{"formula": "Al7Ni6MgTb2Si2", "sg": "Cmmm, #65", "xc": "DFT (PBEsol)", "bulk elastic modulus [GPa]": 131}
{"formula": "Hf4Si3AsTe4", "sg": "Pmm2, #25", "xc": "r2SCAN meta-GGA", "bulk elastic modulus [GPa]": 40}
{"formula": "PdRh2NiY4", "sg": "R-3m, #166", "xc": "DFT (PBEsol)", "bulk elastic modulus [GPa]": 109}
{"formula": "Ag2AuSn5P6", "sg": "P-3m1", "xc": "r2SCAN meta-GGA", "bulk elastic modulus [GPa]": 77}
{"formula": "PF3", "sg": "Pnma, #62", "xc": "r2SCAN+rVV10", "bulk elastic modulus [GPa]": 7}
{"formula": "Rb2OHI", "sg": "P4mm, #99", "xc": "r2SCAN+rVV10", "bulk elastic modulus [GPa]": 14}
{"formula": "BiIr3TiHf2Sb2", "sg": "I-4m2, #119", "xc": "r2SCAN meta-GGA", "bulk elastic modulus [GPa]": 162}
{"formula": "InLiSeS", "sg": "P3m1, #156", "xc": "r2SCAN meta-GGA", "bulk elastic modulus [GPa]": 46}
{"formula": "TlAl3As4", "sg": "Pmn21", "xc": "r2SCAN+rVV10", "bulk elastic modulus [GPa]": 70}
{"formula": "V2Ti3O9", "sg": "C2/c, #15", "xc": "r2SCAN+U", "bulk elastic modulus [GPa]": 219}
{"formula": "ZnTa5Ge2", "sg": "I4/mcm, #140", "xc": "r2SCAN meta-GGA", "bulk elastic modulus [GPa]": 205}
{"formula": "MgGa5N6", "sg": "P31m", "xc": "r2SCAN meta-GGA", "bulk elastic modulus [GPa]": 176}
{"formula": "CdAg2SiTe4", "sg": "I-42m, #121", "xc": "r2SCAN+rVV10", "bulk elastic modulus [GPa]": 48}
{"formula": "TmCuTe2", "sg": "P3m1", "xc": "r2SCAN+rVV10", "bulk elastic modulus [GPa]": 59}
{"formula": "Nb2N", "sg": "Pnnm, #58", "xc": "r2SCAN meta-GGA", "bulk elastic modulus [GPa]": 264}
{"formula": "Cs2WO2F4", "sg": "Cm", "xc": "r2SCAN meta-GGA", "bulk elastic modulus [GPa]": 25}